First-principles data

[rev-vdW-DF2] 4-monolayer-thick WSe₂ film stacked AbA/BcB/CbC/BcB from bottom to top, stacking written from the bottom layer up, anion sites capitalized (remark: not checked against measurements): computed Eg = 1.07 eV
[ωB97M-V//r2SCAN+rVV10] ZrCl4 adsorbed on bare rutile SnO2(110), coverage 0.78 per nm², reacted: split into ZrCl3 (on O and Sn) and Cl (on Sn), 1 Zr-Cl bond opened (remark: not checked against measurements; depends on the slab's thickness; other products may be lower): reactive adsorption energy from the gas (negative if exothermic) = -4.53 eV